Calculated properties

With DFT-PBE, we obtain for t-ZrO2 a formation energy per atom of -3.42 eV atom⁻¹. When ZrO2 (baddeleyite, P21/c) is measured, the formation enthalpy is -3.732 eV/atom. Calculations on SnHfSe4 (Cmmm, orthorhombic) with PET-OMat-S (machine-learned potential) yield a formation energy per atom of -0.66 eV atom⁻¹. With PW91, we obtain for Ti2ZrHfO8 (I-4m2, tetragonal) (remark: doubtful: it includes the strain energy of another functional's geometry) a formation energy per atom of -3.22 eV atom⁻¹. Calculations on GeSi9 (Cm, monoclinic) with DFT (LDA) (remark: doubtful: it includes the strain energy of another functional's geometry) yield a formation energy per atom of 0.01 eV atom⁻¹.